{"compound": "atomic H adsorbed on Ir(111) precovered with 5.8 CH3C per nm²", "system": "1.03 nm² cell", "method": "rev-vdW-DF2", "shortest H–Ir bond length between adsorbate and surface [Å]": 1.61}